Al$_{0.9}$Tm$_{0.1}$O$_{1.5}$/GaN interface by r2SCAN with hybrid band edges (remark: a learned potential made the glass; this method failed a lab check: barrier for electrons; 4f levels left out) → electron barrier 2.495 eV
orthorhombic CoB(110) deposited on cubic V$_{3}$Sb(110) by r2SCAN+rVV10 → work of separation 6.19 J/m², shortest distance across 2.08 Å, contact potential 1.43 eV
Fm-3m Pd(111) on R-3m BaTiF6(11-20) by r2SCAN+rVV10 (remark: this method failed a lab check: work of separation) → work of separation 0.48 J/m²
largely disordered Al$_{3}$Zn/ZrO$_{2}$, interfacial oxygen 7 nm⁻² by r2SCAN with HSE06 band edges (remark: a learned potential made the glass; doubtful) → hole barrier 4.353 eV
cubic LuMg(110) deposited on cubic PbSe(110) by r2SCAN+rVV10 (remark: this method failed a lab check: work of separation) → work of separation 1.87 J/m²
largely disordered PtZr/Al$_{2}$O$_{3}$ by r²SCAN (remark: a learned potential made the glass; this method failed its lab check) → effective work function 3.590 eV
monolayer SnS on Pt3Sn(111) by r2SCAN+rVV10 with HSE06 band edges (remark: the sheet didn't stay whole; this method failed a lab check: a barrier's change between two contacts, against spectra) → electron barrier 1.094 eV, hole barrier 1.044 eV
pyrite-type CuS$_{2}$(100) deposited on cubic BaZrO$_{3}$(100) by r2SCAN+rVV10 (remark: this method failed a lab check: work of separation) → work of separation 0.69 J/m²